[SG4] cubic perovskite barium zirconate, +3% shear deformation between [110] and [001]: minimum optical phonon frequency ω_min at the Γ point (imaginary modes negative) = 76.63 cm^-1, average ε∞ = 4.943, direction-averaged n(0) = 2.223; vs measured: unstrained BaZrO3 (Pm-3m): electronic permittivity = 4
[DFT (PBEsol)] orthorhombic PdAuIn (Imma, No. 74), at the lattice parameters of NiAuIn: minimum optical phonon frequency ω_min at the Γ point (imaginary modes negative) = -33.18 cm^-1
[PET-MAD-S 1.6 (machine-learned potential)] tetragonal HfAuIn (P4/nmm, No. 129): minimum optical phonon frequency ω_min at the Γ point (imaginary modes negative) = 42.58 cm^-1
[hybrid DFT (HSE06)] hexagonal SrZn2 (P6/mmm, No. 191): minimum optical phonon frequency ω_min at the Γ point (imaginary modes negative) = 112.0 cm^-1